DFT results

Compound, Symmetry, Functional, Remark, Enthalpy of mixing ΔH_mix from the R3 end members NaScAg2Cl6 and NaScCu2Cl6 [meV atom⁻¹]
NaScCuAgCl6, "R3, #146", PBEsol, doubtful: the cell and its end members may not have kept one structure, 5.631